compound  symmetry  method  result
V3Fe5H  P4/mmm  r²SCAN  E_form -0.08 eV per atom
AgBiNa2  Cmcm  r²SCAN, of the electrons alone, at long wavelengths  double refraction 1.045; refractive index 3.584